Computed values

- GaPt₉V₂ in P4/mmm, Ni-on-Pt substitution (site 1 of 4), 5.56% Ni: PBEsol DOS within ~0.4 eV of EF 0.865 states/eV per atom, spin polarization around the Fermi energy 47.58 %, net spin magnetic moment per cell 3.824 μ_B, maximum atom-resolved spin moment 1.106 μ_B